Within B3LYP-D4/C-PCM, the second intermediate in the aqueous cleavage of the Si-N bond of Si(NH2)3-NHSiH3 (a cluster model of silicon nitride) by acid hydrolysis with H3O⁺ (3 further explicit waters, etchant at 1 mol/L, associative path; at this point: adduct) is found to have a Si-N distance (bond to the leaving group) of 1.735 Å, a Si-O distance (new bond) of 1.658 Å and an angle between the new bond and the bond to the leaving group of 119 degrees. the third transition state in the aqueous cleavage of the Si-N bond of Si(OSiH3)3-NHSiH3 (a cluster model of silicon oxynitride) by water (3 further explicit waters, in pure water, associative path; at this point: H transfer) was studied in B3LYP-D4/C-PCM, where its Si-N distance (bond to the leaving group) equals 1.804 Å and its magnitude of the imaginary frequency equals 736 cm-1. Within B3LYP-D4/C-PCM, the first transition state in the aqueous cleavage of the Si-N bond of Si(NH2)3-N(SiH3)2 (a cluster model of silicon nitride) by HF with H3PO4 (3 further explicit waters, etchant at 1 mol/L, its parts already together, associative path; at this point: Si-F forms) is found to have a Si-N distance (bond to the leaving group) of 1.726 Å, a magnitude of the imaginary frequency of 115 cm-1, a Si-F distance (forming bond) of 2.141 Å and an angle between the forming bond and the bond to the leaving group of 83 degrees. Within B3LYP-D4/C-PCM, the first intermediate in the aqueous cleavage of the Si-N bond of Si(NH2)F2-N(SiH3)2 (a cluster model of silicon nitride) by F⁻ (3 further explicit waters, etchant at 1 mol/L, associative path; at this point: adduct) is found to have a Si-N distance (bond to the leaving group) of 1.755 Å. gaseous Si(NHMe)⁻ (triplet, anion of: (methylamido)silicon) was studied in ωB97X-D3(BJ) (remark: a ground state's spin is unsure; the ion is at best metastable), where its Si-N distance equals 1.811 Å. the first transition state in the aqueous cleavage of the Si-N bond of Si(NHSiH3)2(NH2)-NH2 (a cluster model of silicon nitride) by water (3 further explicit waters, in pure water, associative path; at this point: Si-O forms) was studied in B3LYP-D4/C-PCM, where its Si-N distance (bond to the leaving group) equals 1.849 Å, its magnitude of the imaginary frequency equals 114 cm-1, its Si-O distance (forming bond) equals 2.622 Å and its angle between the forming bond and the bond to the leaving group equals 75 degrees. the second intermediate in the aqueous cleavage of the Si-N bond of Si(NH2)3-NHSiH3 (a cluster model of silicon nitride) by two HF (3 further explicit waters, etchant at 1 mol/L, its parts already together, associative path; at this point: adduct) was studied in B3LYP-D4/C-PCM, where its Si-N distance (bond to the leaving group) equals 1.726 Å, its Si-F distance (new bond) equals 1.715 Å and its angle between the new bond and the bond to the leaving group equals 91 degrees. Within B3LYP-D4/C-PCM, the second transition state in the aqueous cleavage of the Si-N bond of Si(OH)3-N(SiH3)2 (a cluster model of silicon nitride) by F⁻ (3 further explicit waters, etchant at 1 mol/L, associative path; at this point: H transfer) is found to have a Si-N distance (bond to the leaving group) of 1.983 Å and a magnitude of the imaginary frequency of 721 cm-1. Within B3LYP-D4/C-PCM, the first transition state in the aqueous cleavage of the Si-N bond of SiH(OH)2-NHSiH3 (a cluster model of silicon nitride) by acid hydrolysis with H3O⁺ (3 further explicit waters, etchant at 1 mol/L, associative path; at this point: Si-O forms) (remark: the vibrations don't confirm a saddle) is found to have a Si-N distance (bond to the leaving group) of 1.891 Å, a magnitude of the imaginary frequency of 12 cm-1, a Si-O distance (forming bond) of 2.495 Å and an angle between the forming bond and the bond to the leaving group of 174 degrees. the gas-phase reaction Si(CH3)3(N(CH3)2) + cyclo[OSiH2OSiH2] → Si(CH3)3(OSiH2OSiH2N(CH3)2) (second reactant: a molecular model of a siloxane ring of two Si; surface modeled: silica) was studied in ωB97X-D3(BJ), where its Si-N distance (broken bond, in the product) equals 4.63 Å, its Si-N Mayer bond order (broken bond, in the product) equals 0.00, its Si-O distance (new bond in the product) equals 1.66 Å, its Si-O Mayer bond order (new bond in the product) equals 1.04, its Si-N distance (new bond in the product) equals 1.70 Å and its Si-N Mayer bond order (new bond in the product) equals 1.18. the second transition state in the aqueous cleavage of the Si-N bond of Si(OH)3-N(SiH3)2 (a cluster model of silicon nitride) by two HF (3 further explicit waters, etchant at 1 mol/L, its parts already together, associative path; at this point: H transfer) was studied in B3LYP-D4/C-PCM, where its Si-N distance (bond to the leaving group) equals 1.742 Å and its magnitude of the imaginary frequency equals 391 cm-1. the third TS of aqueous Si–N bond scission by HF in SiF₃-NHSiH₃ (a molecular model of silicon nitride) (3 further explicit waters, etchant at 1 mol/L, associative path; at this point: Si-O forms) was studied in B3LYP-D4/C-PCM, where its Si-N distance (bond to the leaving group) equals 1.922 Å, its magnitude of the imaginary frequency equals 90 cm-1, its Si-O distance (forming bond) equals 3.098 Å and its angle between the forming bond and the bond to the leaving group equals 90 degrees. Within B3LYP-D4/C-PCM, the first intermediate in the aqueous cleavage of the Si-N bond of Si(NH2)F2-NH2 (a cluster model of silicon nitride) by acid hydrolysis with H3O⁺ (3 further explicit waters, etchant at 1 mol/L, associative path; at this point: adduct) is found to have a Si-N distance (bond to the leaving group) of 1.936 Å, a Si-O distance (new bond) of 1.808 Å and an angle between the new bond and the bond to the leaving group of 176 degrees. Within B3LYP-D4/C-PCM, the second transition structure in the reaction where HF cleaves the Si–N bond of Si(OH)F₂–NHSiH₃ (a molecular model of silicon nitride) in water (3 further explicit waters, etchant at 1 mol/L, associative path; at this point: H transfer) is found to have a Si-N distance (bond to the leaving group) of 1.796 Å and a magnitude of the imaginary frequency of 956 cm-1. Within B3LYP-D4/C-PCM, the second transition state in the aqueous cleavage of the Si-N bond of Si(NH2)-NH at a corner of the cage Si4(NH)6, whose other corners bear H (a cluster model of silicon nitride) by water (helped by H3PO4) (3 further explicit waters, etchant at 1 mol/L, associative path; at this point: Si-N breaks and H transfer) is found to have a Si-N distance (bond to the leaving group) of 2.329 Å and a magnitude of the imaginary frequency of 117 cm-1. the first intermediate in the aqueous cleavage of the Si-N bond of Si(NH2)3-N(SiH3)2 (a cluster model of silicon nitride) by water (helped by HF) (3 further explicit waters, etchant at 1 mol/L, associative path; at this point: adduct) was studied in B3LYP-D4/C-PCM, where its Si-N distance (bond to the leaving group) equals 1.770 Å, its Si-O distance (new bond) equals 1.845 Å and its angle between the new bond and the bond to the leaving group equals 93 degrees.